DFT results

| Compound | Symmetry | System | Theory | Result |
|---|---|---|---|---|
| TaSe2 | No. 194 | sheet, 2 layers | PBE+D3(BJ) | mean distance to the nearest neighbour 2.596 Å; height between the outermost atoms 9.723 Å; mean spacing of the layers 6.357 Å |
| AgAl(11-20) slab | No. 166 | 13.3 Å film | GGA-PBE | mean distance to the nearest neighbour 2.768 Å; distance between the film's outermost nuclei 11.80 Å; shortest distance between two atoms 2.715 Å |
| rock-salt HfC | Fm-3m | (110) surface, 4.9 Å film | GGA-PBEsol | mean distance to the nearest neighbour 2.247 Å; distance between the film's outermost nuclei 3.160 Å; shortest distance between two atoms 2.225 Å |
| Sr4Bi2O(100) slab | No. 139 | 10.1 Å film | GGA-PBE | mean distance to the nearest neighbour 2.888 Å; distance between the film's outermost nuclei 8.099 Å; shortest distance between two atoms 2.489 Å |